Simulation summary

According to LAK on r2SCAN geometries, the metal atom (of those within 4 Å) whose 1s level changes most at interstitial H (charge +1) in amorphous In-Zn-O with In:Zn = 1:2 (remark: such values missed their lab check, which had only other elements; a learned potential made the glass; some sites include a lasting rearrangement of the glass) has a size of the quadrupole coupling C_Q of ¹¹⁵In (mean over 6 sites where that is In) of 204 MHz, a size of the quadrupole coupling C_Q of ¹¹⁵In (lowest of 6 sites where that is In) of 119 MHz, a size of the quadrupole coupling C_Q of ¹¹⁵In (highest of 6 sites where that is In) of 285 MHz and a scatter (1σ) of the size of the quadrupole coupling C_Q of ¹¹⁵In (over 6 sites where that is In) of 69 MHz.